{"compound": "potassium copper sulfide (KCu₃S₂)", "space_group": "C2/m", "system": "element: Cu, temperature: 600, vacancies: 0", "method": "PET-MAD corrected by r2SCAN, by classical dynamics", "remark": "an upper limit", "log₁₀ of the MD-simulated 600 K Cu ionic conductivity σ (defect-free lattice, DFT-corrected machine-learning potential, may be an upper limit) [S/cm]": -3.20}